aqueous cleavage of the Si-O bond of Si(OCH3)2(CH2OC(O)(C(CH3)(=CH2)))-OCH3 by OH⁻, 3 added explicit waters, c(etchant) = 1 mol/L, along the associative path
functional: PBE0-D3(BJ)/SMD//B3LYP-D4
remark: this method missed its lab check; the change with temperature is unreliable
log10 of the Eyring rate constant per bond (s⁻¹) at 80 °C and 1 M etchant: 2.2

non-crystalline In–Ga–Zn oxide with [In]:[Ga]:[Zn] = 2:3:1, O atom (bonded to 1 In, 2 Ga and 1 Zn; 2.72 Å from the defect) at an O vacancy holding one H (charge -1; as H on metal; the missing O was bonded to 1 In and 2 Ga; nearest metals Ga at 1.6 Å, Ga at 2.2 Å, In at 2.5 Å, Ga at 2.7 Å and Ga at 3.5 Å)
functional: r²SCAN
remark: such values missed their lab check; a learned potential made the glass; it may ionize in a larger cell; metals trap two of the electrons, and in HSE06 such forms are almost never as stable as charge +1
¹⁷O C_Q: 3.82 MHz
asymmetry parameter of the nuclear quadrupole interaction: 0.70

H_i in a-Ga-Zn-O (Ga:Zn = 2:1), 168-atom supercell, sample 1
functional: HSE06 (relaxed in HSE06) + transition-state theory with r2SCAN prefactors
remark: a learned potential made the glass; the activation energy is too high, to judge by measurements
E_a from an Arrhenius fit of the defect diffusivity over 100–400 °C, charge state +1: 1.15 eV
log10 of the diffusion pre-exponential factor D_0 in cm²/s, charge state +1, 100 to 400 °C: -1.1

LaAuSb2 (P4/nmm, no. 129), after r2SCAN structural relaxation
functional: HSE
remark: without dispersion, so weakly bound layers or chains may lie too far apart
ρ₀λ product along a (constant mean free path approximation): 17.9 ×10⁻¹⁶ Ω m²
ρ₀λ product along c (constant mean free path approximation): 179 ×10⁻¹⁶ Ω m²
resistivity-mean free path product ρλ in the constant-λ approximation (from the orientationally averaged conductivity): 25.6 ×10⁻¹⁶ Ω m²

α-cristobalite SiO2(101) surface with 4.9 single silanol groups per nm², O atom (in C3H9O3Si; bonded to C and O; accepting an H bond from O) of the adsorbed product of the step O-SiMe3* + O3 → O-SiMe2(CH2-OOOH)* (earlier: SiMe3(NMe2) binds at O-H and loses NMe2 as HNMe2), surface concentration Γ = 0.61 nm⁻²
functional: r2SCAN+rVV10
remark: the product may have lower forms
d(O–C): 1.42 Å
d_O-O: 1.45 Å
d(H···A) of the H-bond accepted from O: 2.03 Å
vertical distance above the highest heavy atom of the adsorbate-free surface: 2.1 Å

krypton–ruthenium neutral-atom pair in isolation, lowest state found, head-on (180° c.m. scattering), c.m. energies
functional: scalar-relativistic ωB97M-V
remark: not checked against measurements
minimum internuclear distance at a collision energy of 1 eV: 2.215 Å
minimum internuclear distance at a collision energy of 3 eV: 1.958 Å
minimum internuclear distance at a collision energy of 10 eV: 1.688 Å
minimum internuclear distance at a collision energy of 30 eV: 1.425 Å
minimum internuclear distance at a collision energy of 100 eV: 1.143 Å
minimum internuclear distance at a collision energy of 300 eV: 0.901 Å

aqueous cleavage of the Si-As bond of Si(OH)3-AsH2 (a cluster model of arsenic-doped silicon) by HF, 3 added explicit waters, c(etchant) = 1 mol/L, along the associative path
functional: ωB97M-V/C-PCM//B3LYP-D4
remark: this method missed its lab check; the change with temperature is unreliable
log10 of the Eyring rate constant per bond (s⁻¹) at 80 °C and 1 M etchant: 1.8

a 5-layer stack of WS2 in AbA BcB CbC AcA CbC stacking, sites lettered from the bottom, anions in capitals
functional: rev-vdW-DF2
remark: not checked against measurements
interlayer distance between the facing atomic planes of layers 1 and 2 from the bottom: 3.051 Å
interlayer distance between the facing atomic planes of layers 2 and 3 from the bottom: 3.055 Å
interlayer distance between the facing atomic planes of layers 3 and 4 from the bottom: 3.050 Å
interlayer distance between the facing atomic planes of layers 4 and 5 from the bottom: 3.051 Å

β-Si3N4(0001) substrate with reactive-site densities of 6.0 NH2/nm² and 6.0 NH/nm², reaction N-H* + GaMe3 → N-GaMe2* + CH4 (first ligand exchange), in-plane supercell area 1.50 nm²
functional: ωB97M-V//r2SCAN+rVV10 with a CCSD(T) cluster correction
remark: not checked against measurements
adsorption energy before reaction (negative if bound): -1.11 eV
reaction energy ΔE, separated reactants → separated products: -0.99 eV
E(adsorbed products) − E(separated reactants), before desorption: -1.15 eV
energy cost of desorbing the gaseous product from the surface: 0.16 eV

lithium–zinc neutral-atom pair in isolation, lowest electronic state identified
functional: scalar-relativistic r2SCAN
energy gap between the two lowest electronic configurations found at 2.2 Å: 0.44 eV
energy gap between the two lowest electronic configurations found at 2.4 Å: 0.65 eV
energy gap between the two lowest electronic configurations found at 2.6 Å: 0.84 eV

hydroxylated α-Al2O3(0001), with 15.3 bridging OH per nm², reaction O-H* + AlEt3 → O-AlEt2* + C2H6 (first ligand exchange), 1.37 nm² cell
functional: rev-vdW-DF2//r2SCAN+rVV10
remark: r2SCAN+rVV10 missed its lab check on barriers; a higher saddle may lie on the way
E_a from the adsorbed state: 0.63 eV
relative energy of the transition state (zero = separated reactants): -0.90 eV
reverse barrier height with respect to the products in their adsorbed state: 1.54 eV

ZrBr(g) + e⁻ → Zr⁻(g) + Br(g)
functional: ωB97M-V//ωB97X-D3(BJ)
remark: not checked against measurements; includes a large, rough spin-orbit shift; a ground state's spin is unsure; an atom's spin-orbit lowering may be too small
thermodynamic energy threshold E_thr at 0 K: 3.61 eV

a-InGaZnO4 (cooling rate 3 K/ps), O atom (neighbours Zn at 1.88 Å (which has 4 O), Ga at 1.93 Å (5 O), Zn at 1.93 Å (4 O)), defect-free quenched configuration #3, spectral broadening 1 eV, measured ZnO peak used as the energy calibration standard
functional: r2SCAN with a full core hole
remark: not checked against measurements; a learned potential made the glass
absolute height of the 1st of 4 peaks in the oxygen K-edge absorption spectrum: 1.15 Mb
maximum cross-section σ_max of O K-edge absorption peak 2 of 4: 0.71 Mb
σ_peak (O K-edge XAS, peak 3 of 4): 0.67 Mb
O K-edge absorption cross section at the 4th of 4 peaks: 0.51 Mb

hexagonal gallium nitride, Na at the Ga position, μ_tot(q = 0) = 2 μB, μ_tot(q = -1) = 1 μB
functional: r²SCAN
remark: from an extrapolated curve; such barriers missed their lab check, and real ones can be far lower
classical hole-capture energy barrier from the crossing of the configuration-coordinate curves, initial charge -1: 0.06 eV

amorphous HfO2 with 6.7 OH per nm², tetrakis(dimethylamido)hafnium adsorbed on a full inhibitor layer of methoxytrimethylsilane (bound by SiMe3(OMe) + H* → SiC3H9* + CH4O; 2.5 per nm²), less one molecule per cell,, 1.19 nm² cell
functional: transition-state theory on r2SCAN+rVV10
remark: not checked against measurements; one patch of a glass that a learned potential made; with estimated vibrations
Arrhenius activation energy for molecular desorption (250 °C): 0.89 eV
base-10 logarithm of the Arrhenius A factor for non-dissociative desorption in s⁻¹ at 250 °C: 19.1
log10(k_des/s⁻¹) for molecular desorption at 150 °C: 8.4
log10(k_des/s⁻¹) for molecular desorption at 250 °C: 10.5
log10(k_des/s⁻¹) for molecular desorption at 350 °C: 11.9

3C-silicon carbide, Pt at the C position, 1 × 10²⁰ neutral defects per cubic centimeter
functional: HSE06 (partly with r2SCAN force constants) + T-matrix and Boltzmann transport
remark: the same calculation in r2SCAN missed its lab check; from a small supercell, whose images affect the defect strongly
lattice thermal conductivity κ_L at room temperature in the mass-only approximation for defect scattering: 168 W m⁻¹ K⁻¹
lattice thermal conductivity κ_L at room temperature including only the force-constant perturbation of the defect: 285 W m⁻¹ K⁻¹

the reaction IrCp(CO)2(g) + 5 O2(g) → Ir(s) + 5 CO2(g) + 2 CO(g) + 5/2 H2(g)
functional: r2SCAN+rVV10//rev-vdW-DF2
remark: this method missed its lab check, putting depositions too far uphill
electronic energy of reaction: -18.70 eV
ΔG at 200 °C with each gas at 1 bar: -21.05 eV
ΔG at 300 °C with each gas at 1 bar: -21.46 eV
ΔG at 400 °C with each gas at 1 bar: -21.88 eV

gaseous GaMe2(OiPr), name: isopropoxodimethylgallium
functional: binary-encounter-Bethe (BEB) theory on Hartree-Fock orbitals with an ωB97M-V threshold
remark: not checked against measurements
σ_ion (total, electron impact, 10 eV): 0.0698 Å²
σ_ion (total, electron impact, 12 eV): 0.455 Å²
σ_ion (total, electron impact, 15 eV): 1.69 Å²
σ_ion (total, electron impact, 20 eV): 5.70 Å²
σ_ion (total, electron impact, 30 eV): 11.6 Å²
σ_ion (total, electron impact, 50 eV): 16.8 Å²

clean TiN(100), O atom (bonded to C; 5.3 Å above the adsorbate-free surface's top heavy atom) of intact adsorbed Mo(CO)6, surface concentration Γ = 0.86 nm⁻²
functional: r2SCAN on r2SCAN+rVV10 geometries
remark: a charge-transfer final state, so the main line may lie higher
Bader charge on O in the core-hole state, including the charge of the hole: -0.74 e
Bader electrons gained by the adsorbate upon core-hole creation (overestimates the charge transfer): 0.96

the reaction SiHCH3* → CH3* + SiH* on Si-terminated NbSi2(10-12)
functional: harmonic transition-state theory on RPBE//rev-vdW-DF2
200 °C forward rate constant, log10(k/s⁻¹): 0.4
300 °C forward rate constant, log10(k/s⁻¹): 2.6
400 °C forward rate constant, log10(k/s⁻¹): 4.1
common logarithm of the rate constant of the back reaction in s⁻¹ per site, at 300 °C and unit coverages: 2.8

intermediate in the aqueous cleavage of the Ga-Sb bond of GaCl2(H2O)-SbH2 (a cluster model of GaSb) by water, 3 further explicit waters, in pure water, hydrolysis; at this point: with the bond whole and no new group other than water on the metal
functional: B3LYP-D4/C-PCM
Ga-Sb bond distance (bond to the leaving group): 2.653 Å

Mo3B2 (P4/mbm, no. 127), Fuchs–Sondheimer p = 0, no grain-boundary scattering, averaged over orientations
functional: RPBE + a Boltzmann size-effect model
remark: not checked against measurements; its bulk resistivity comes from a calculation that missed its lab check
thin-film resistivity at 295 K and 5 nm thickness: 33.2 uOhm cm
thin-film resistivity at 295 K and 10 nm thickness: 28.4 uOhm cm
thin-film resistivity at 295 K and 20 nm thickness: 26.1 uOhm cm
thin-film resistivity at 295 K and 50 nm thickness: 24.8 uOhm cm

P in place of one Si atom 1.9 Å below the Si-terminated PtSi(011) surface, axes b < a < c
functional: rev-vdW-DF2
signed vertical distance of P above the clean slab's top atoms: -1.80 Å
off-site displacement of P: 0.06 Å
P–Pt NN distance: 2.42 Å
P–Si NN distance: 2.79 Å
net charge on phosphorus (Bader partitioning): 0.12 e
maximum displacement of the host atoms: 0.08 Å

surface V_Si on ZrSi(001) (CrB prototype, Si/Zr termination), ideal, unreconstructed surface
functional: RPBE
remark: the same calculation in r2SCAN missed its lab check on pure metals' adatoms; may depend on the cell's size; this ideal face wouldn't be stable in equilibrium
energy barrier to migration parallel to [100]: 1.09 eV
diffusion activation energy parallel to [100], including the defect formation energy, for the stoichiometric crystal at 300 °C: 2.71 eV
migration barrier across [100]: 2.66 eV
activation energy for diffusion perpendicular to [100] (formation + migration), stoichiometric crystal at 300 °C: 4.28 eV

Be-for-W substitution in amorphous W2N, averaged over sites
functional: PBEsol on r2SCAN geometries
remark: not checked against measurements; a learned potential made the glass; sites were chosen for an easy hop of the host's atom
impurity–vacancy binding energy with a neighboring V_W (positive values mean attraction): -0.15 eV
vacancy-hop activation energy relative to W self-diffusion (migration barrier difference minus binding energy): -0.57 eV

single O-for-Co substitution 1.9 Å under the mixed Co–Si termination of CoSi2(110), O does not stay on-site when relaxed
functional: r2SCAN+rVV10 on rescaled rev-vdW-DF2 geometries
remark: the same calculation in rev-vdW-DF2 missed its lab check on pure metals; metastable, as the impurity lies over 1 eV lower away from the site
reaction energy for replacing one Co with O, consuming H2O(g) and forming H2(g) and ferromagnetic Co(s): 1.71 eV
solute segregation energy (zero at the corresponding site 3.8 Å deep, negative where this site is more stable): -0.09 eV

diamond (carbon), Mn at a substitutional site, charge state +1, 2 unpaired electrons
functional: r2SCAN + T-matrix
remark: not checked against measurements; leaves out scattering by the defect's spin or reorientation
resonant frequency of phonon–defect scattering: 7.1 THz

gas-phase dissociation SiCpH2⁺ → SiH2 + Cp⁺
functional: ωB97M-V//ωB97X-D3(BJ)
remark: not checked against measurements
reaction energy for dissociation at 0 K: 4.22 eV

gas-phase ion-pair formation e⁻ + PMe2(NCO) → PMe2⁺ + NCO⁻ + e⁻
functional: CCSD(T)//ωB97X-D3(BJ)
remark: not checked against measurements
thermodynamic energy threshold E_thr at 0 K: 8.25 eV

SrSnO3 (perovskite), epitaxial (001) film, -2% in-plane biaxial strain, P21/m symmetry, axes a_pc ≤ b_pc
functional: DFT-LDA
remark: the same calculation in PBEsol on the r2SCAN+rVV10 structure missed its lab check
ε_∞,aa: 4.28
clamped-ion permittivity along the b axis: 4.26
optical-frequency dielectric constant for E ∥ c: 4.36

neon–cadmium neutral-atom pair in isolation, lowest electronic state found, relative to the separated-atom limit
functional: scalar-relativistic LDA
remark: not checked against measurements
interaction potential at an internuclear distance of 0.5 Å: 948.8 eV
interaction potential at an internuclear distance of 0.6 Å: 532.9 eV
interaction potential at an internuclear distance of 0.7 Å: 317.1 eV
interaction potential at an internuclear distance of 0.8 Å: 197.7 eV
interaction potential at an internuclear distance of 0.9 Å: 127.6 eV
interaction potential at an internuclear distance of 1 Å: 83.78 eV

gas-phase dissociative electron attachment e⁻ + AsH(NMe2) → AsH + NMe2⁻
functional: ωB97M-V//ωB97X-D3(BJ)
remark: not checked against measurements
thermodynamic energy threshold E_thr at 0 K: 1.88 eV